DFT results

harmonic transition-state theory on RPBE//rev-vdW-DF2 run on dissociation of adsorbed BHOC(CH3)(CHC(CH3)(O)) into acac* and BH* on Pt(111), acac: acetylacetonate finished: log10(kf/s⁻¹) at 200 °C = 2.4, log10(kf/s⁻¹) at 300 °C = 4.3, log10(kf/s⁻¹) at 400 °C = 5.6, lg(k_rev/s⁻¹) at 300 °C, site-normalised, unit coverages = 7.1
r2SCAN+rVV10 run on B at the CSL interface of Ru(0001) with two graphene layers, substituting for Ru 1.7 Å from the interface plane, one solute atom per 0.82 nm², matched at 13:16 surface cells, rotated by 13.9°, graphene strained by -1% and -1% (remark: not checked against measurements; an idealized interface, with no sites tried inside the graphene) finished: solute segregation energy, referenced to an interstitial site in bulk Ru (negative values favour segregation) = -0.65 eV
HSE06 on r2SCAN geometries run on a-In–Ga–Zn–O with cation ratio In:Ga:Zn = 3:1:1, O atom (neighbours In at 2.12 Å (which has 4 O), In at 2.21 Å (6 O), In at 2.26 Å (5 O), In at 2.27 Å (6 O); 2.71 Å from the defect) at an O vacancy holding one H (charge 0; as H on metal; the missing O was bonded to 3 In; nearest metals In at 2.0 Å, In at 2.1 Å, In at 2.1 Å, Ga at 3.5 Å and In at 3.8 Å) (remark: not checked against measurements; a learned potential made the glass; it may ionize in a larger cell; this form is never the stable one in HSE06) finished: one-third of the trace of the ¹⁷O hyperfine tensor = -65.6 MHz, oxygen-17 principal hyperfine parameter A of smallest magnitude = -55.6 MHz, intermediate-magnitude ¹⁷O A-tensor principal component = -55.9 MHz, principal ¹⁷O hyperfine coupling constant of largest magnitude = -85.3 MHz
B2GP-PLYP-D3(BJ)//ωB97X-D3(BJ) run on gaseous Te(NEtMe)2, name: bis(ethylmethylamido)tellurium (remark: not checked against measurements; the ion is at best metastable) finished: adiabatic ionisation potential (AIP) = 6.90 eV
PBEsol ΔSCF on r2SCAN+rVV10 geometries run on bare Cu2O(111), Hf atom (in C13H17HfO; bonded to O and 10 C, and to O of the surface) of reacted Hf(MeCp)2Me(OMe) (split into C13H17HfO (on O) and CH3 (on Cu)), coverage 0.81 per nm² (remark: its lab check passed, but had no case like this; another termination may be more stable; the surface is metastable, as it has a lower form; includes a rearrangement of the slab; its calibration, in a metal, may not carry over; other products may be lower; less sure, as electrons probably drifted into a level that the hole pulls down; less sure for a transition metal in a compound) finished: EB(Hf 4f7/2) (adsorbate-free surface E_vac = 0, calibrated to one experimental line) = 21.21 eV
r2SCAN-D4/SMD//B3LYP-D4 run on the aqueous cleavage of the Ge-O bond of Ge(OH)3-OSiH3 (a cluster model of SiGe's oxide) by F⁻, 2 further explicit waters, etchant at 1 mol/L, associative path (remark: this method missed its lab check; the change with temperature is unreliable) finished: log10(k_Eyring/s⁻¹) per bond at 80 °C with 1 mol/L etchant = 5.7
HSE06 on r2SCAN geometries run on amorphous In-Ga-Zn oxide (In:Ga:Zn = 1:1:4), Ga atom (bonded to 4 O; 3.23 Å from the defect) at an O vacancy with one H 3.8 Å away (charge -1; as H on metal; the missing O was bonded to 1 In, 1 Ga and 2 Zn; the metals nearest to the vacant site are Zn at 1.6 Å, In at 1.6 Å, Zn at 2.1 Å, Zn at 2.4 Å and Ga at 2.9 Å) (remark: such values missed their lab check; a learned potential made the glass; it may ionize in a larger cell; metals trap two of the electrons, and in HSE06 such forms are almost never as stable as charge +1) finished: quadrupole interaction constant C_Q of the ⁷¹Ga nucleus = -8.2 MHz
r2SCAN ΔSCF on r2SCAN+rVV10 geometries run on pristine TiN (100) facet, C atom (bonded to H and 2 C, and to Ti of the surface) of intact adsorbed (benzene)(1,3-cyclohexadiene)ruthenium, adsorbed at an areal density of 0.86/nm² (remark: not checked against measurements; partly dissociated, with a bond stretched by over 18%) finished: core-level C 1s binding-energy shift (relative to C bonded to H, 2 C and Ru in gaseous Ru(C6H6)(chd), a mean over 6 such atoms, after adding the adsorbate-free surface's work function) = -3.11 eV, initial-state part of the C 1s shift (relative to C bonded to H, 2 C and Ru in gaseous Ru(C6H6)(chd), a mean over 6 such atoms, after adding the adsorbate-free surface's work function) = -0.78 eV, final-state (screening) part of the C 1s shift (relative to C bonded to H, 2 C and Ru in gaseous Ru(C6H6)(chd), a mean over 6 such atoms, after adding the adsorbate-free surface's work function) = -2.33 eV
rev-vdW-DF2 run on the reaction SiH2I2* → SiHI2* + H* on Si-terminated PtSi(011) (axes b < a < c) precovered with 3.8 CH3 per nm², 1.58 nm² cell finished: Si–H distance in the transition state, breaking bond = 1.54 angstrom, ν_imag of the transition state (magnitude, slab frozen) = 41 1/cm, q_ads(TS), net Bader charge = -0.17 e, change in forward activation energy on including zero-point energy = -0.05 eV
r2SCAN run on hexagonal Al1 C1 Ta2 (#194), one F atom captured by the Ta monovacancy, F coordinated by 3 Al and 1 Ta (remark: rough, from a coarse k-mesh) finished: trace of the relaxation volume tensor = 1.8 Å^3
r2SCAN ΔSCF on r2SCAN+rVV10 geometries run on bare In0.5Ga0.5As(110), O atom (bonded to Ru, and to As and In of the surface) of intact adsorbed RuO4, coverage 0.69 per nm² (remark: not checked against measurements; the alloy is an ordered stand-in; a bond of the surface opens) finished: ΔBE_initial(O 1s) vs. O bonded to Ru in RuO4(g) = -0.97 eV
rev-vdW-DF2//r2SCAN+rVV10 run on AlOF in the amorphous phase, ligand transfer F* + AlH(CH3)2 → H* + AlF(CH3)2, which hands H to a top Al atom (originally bonded to 4 F and 2 O), 1.39 nm² slab cell (remark: r2SCAN+rVV10 missed its lab check on barriers; a higher saddle may lie on the way; a lower path may exist; a more strongly bound state lies off this path; one site of one small amorphous model; the barrier may be largely the molecule's release from another site; the ligand ends on another atom; the saddle may be that of another motion; the starting site has a lower form) finished: maximum energy climb along the path through desorption, from any state to a later one = 1.75 eV
RPBE + harmonic transition-state theory on rescaled r2SCAN geometries and vibrations run on NiSi (Pnma), O migration by the interstitial mechanism, in the fastest direction, along [010], under 1 bar each of H2O and H2, as if the solution stayed dilute and no compound formed (remark: not checked against measurements) finished: log₁₀[Φ/(atoms m⁻¹ s⁻¹)] at 100 °C = -20.2, log₁₀[Φ/(atoms m⁻¹ s⁻¹)] at 400 °C = -2.2, log₁₀[Φ/(atoms m⁻¹ s⁻¹)] at 800 °C = 6.2
r2SCAN on HSE06 geometries run on β-Si3N4 (P63/m), Pb on Si's site, charge -1, spin 1/2, about Cs symmetry, nucleus: N with 2 Si at 1.66 Å and 1 Pb at 2.12 Å, 2.12 Å from the atom with the most spin (remark: this charge is never the stable one) finished: ¹⁴N quadrupole coupling constant e²qQ/h = -2.04 MHz, ∫(ρ↑ − ρ↓) dV over the atom's Voronoi cell = 0.115 electrons
r2SCAN on HSE06 geometries run on α-aluminum(III) oxide, Sc_Al, charge -1, spin 1/2, about C1 symmetry, nucleus: Al with 6 O at 1.84 to 2.00 Å, 2.84 Å from the atom with the most spin, mean of 2 alike finished: quadrupole coupling constant CQ(²⁷Al) = 2.23 MHz, ∫(ρ↑ − ρ↓) dV over the atom's Voronoi cell = 0.004 electrons
r2SCAN ΔSCF on r2SCAN+rVV10 geometries run on α-cristobalite SiO2(101) with 4.9 single silanols per nm², O atom (in CH3O3Zn; bonded to 2 O) of the adsorbed product of the step O-ZnMe* + O3 → O-Zn(OOOMe)* (earlier: ZnMe2 binds at O-H and loses Me as CH4), coverage 0.61 per nm² (remark: its lab check passed, but had no case like this; the product may have lower forms; less sure, as electrons probably drifted into a level that the hole pulls down) finished: EB(O 1s) (adsorbate-free surface E_vac = 0, calibrated to one experimental line) = 540.46 eV, ΔBE(O 1s) vs. the substrate peak = 2.48 eV, final-state contribution to the O 1s core-level shift relative to the substrate peak = -0.29 eV
r2SCAN on HSE06 geometries run on cubic boron nitride, V_N–Si_B, charge +1, spin 1/2, about Cs symmetry, nucleus: N with 4 B at 1.52 to 1.56 Å, 1.52 Å from the atom with the most spin, mean of 2 alike finished: ¹⁴N quadrupole coupling constant e²qQ/h = 0.18 MHz, ∫(ρ↑ − ρ↓) dV over the atom's Voronoi cell = 0.038 electrons
r2SCAN ΔSCF on r2SCAN+rVV10 geometries run on Ge(100)(2×1) with 0.5 ML OH and 0.5 ML H paired on each dimer, with OH confined to one side of the row, Zr atom (in Cl3Zr; bonded to 3 Cl, and to 2 O of the surface) of reacted ZrCl4 (split into Cl3HOZr (with OH from the slab, on O) and Cl (on Ge)), adsorbed at an areal density of 0.78/nm² (remark: its lab check passed, but had no case like this; its calibration, in a metal, may not carry over; other products may be lower; less sure, as electrons probably drifted into a level that the hole pulls down; less sure for a transition metal in a compound) finished: EB(Zr 3d5/2) (adsorbate-free surface E_vac = 0, calibrated to one experimental line) = 186.84 eV
rev-vdW-DF2 run on Ir(acac)(CO)2 adsorbed on Ir(211) precovered with 2.2 Si per nm², 1.82 nm² cell, acac: acetylacetonate finished: longest iridium-oxygen bond length in the adsorbate = 2.35 angstrom, longest carbon-oxygen bond length in the adsorbate = 1.34 angstrom, longest iridium-carbon bond length in the adsorbate = 1.98 angstrom
r2SCAN+rVV10//rev-vdW-DF2 run on the reaction SiH3CH3* → CH3* + SiH3* on Si-terminated MnP-type RhSi(011) (axes b < a < c) precovered with 8.8 Cl per nm², 1.58 nm² cell (remark: the same calculation in rev-vdW-DF2 missed its lab check on clean surfaces' barriers; a pose with a barely broken bond is lower; an adsorbed state may be short-lived; the saddle has no imaginary mode on a rigid slab) finished: activation barrier relative to the adsorbed reactant = 0.71 eV
HISS run on 4H-carborundum, F_i–Mg_Si, at a hexagonal (h) Si lattice site, total spin moment 1 μB in the -2 charge state and 0 μB in the -3 charge state (remark: one charge is never the lowest (negative U); the pair isn't bound at some charges; from an extrapolated curve; such barriers missed their lab check, and real ones can be far lower) finished: ΔEb for hole capture, q = -3 (classical, from potential energy curves along the configuration coordinate) = 1.73 eV
PBEsol run on adsorbed Ag 3-mer on O-modified W(110) (2×1 adlayer, θ = 1/2, threefold-coordinated sites), no chemical reaction with the support (remark: the same calculation in r2SCAN+rVV10 missed its lab check) finished: ΔE(upright or heaped − flat-lying) = 0.67 eV
HSE06 on r2SCAN geometries run on a-GaZnO (Ga:Zn = 1:1), O atom (bonded to 2 Ga and 1 Zn; 2.67 Å from the defect) at an O vacancy (charge +2; the missing O was bonded to 2 Ga and 1 Zn; nearest metals Zn at 1.5 Å, Ga at 2.1 Å, Ga at 2.9 Å, Zn at 3.1 Å and Ga at 3.3 Å) (remark: such values missed their lab check; a learned potential made the glass; includes a lasting rearrangement of the glass) finished: ¹⁷O quadrupole coupling constant (C_Q) = 5.02 MHz
ωB97M-V/C-PCM//B3LYP-D4 run on OH⁻-induced splitting of GeH2(SiH3)-SiH3 (SiGe model cluster) at its Ge–Si bond under aqueous conditions, no additional explicit H2O molecules, 1 mol/L etchant, direct route without an adduct (remark: this method missed its lab check; with so few waters the separated reactants lie too high, so the etchant seems too reactive) finished: complexation free energy at 25 °C (reactant complex minus separated reactants) = 19.8 kJ mol⁻¹, intermediate free energy referenced to the free reactants (bond broken, entering group bonded to the centre, 25 °C) = 20.6 kJ mol⁻¹, ΔG of TS2 vs. separated reactants (H transfer, 25 °C) = 54.1 kJ mol⁻¹, ΔG(separated reactants → product complex) at 25 °C = 6.2 kJ mol⁻¹